fourth transition state in the aqueous oxidation of the In-P bond of In(OH)2(H2O)-PH2 (a cluster model of InP) by H2O2 with H3O⁺, 3 further explicit waters, etchant at 1 mol/L, its parts already together, multistep oxidation; at this point: In-P breaks; B3LYP-D4/C-PCM; In-P distance (bond to the leaving group) 3.274 Å; magnitude of the imaginary frequency 81 cm-1
second saddle point on the path by which water, aided by NH$_3$, cleaves the In–P bond of the InP model compound In(OH)$_2$(H$_2$O)-PH$_2$ in aqueous solution, 3 further explicit waters, etchant at 1 mol/L, hydrolysis; at this point: In-P breaks; B3LYP-D4/C-PCM; In-P distance (bond to the leaving group) 3.427 Å; magnitude of the imaginary frequency 37 cm-1
intermediate in the aqueous cleavage of the In-P bond of In(OH)2(H2O)-PH2 (a cluster model of InP) by acid hydrolysis with H3O⁺, 3 further explicit waters, etchant at 1 mol/L, hydrolysis; at this point: with the bond whole and no new group other than water on the metal; B3LYP-D4/C-PCM; In-P distance (bond to the leaving group) 2.600 Å
second transition state of In-P bond breaking during aqueous etching of InP with HCl (modeled by the InCl$_2$(H$_2$O)-PH$_2$ cluster), 3 further explicit waters, etchant at 1 mol/L, its parts already together, a path on which the metal first binds the new group; at this point: H transfer; B3LYP-D4/C-PCM; In-P distance (bond to the leaving group) 2.531 Å; magnitude of the imaginary frequency 932 cm-1